Al3GaAs2Sb2 (P3m1) | HSE03 | theoretical minimum direct band gap 0.259 eV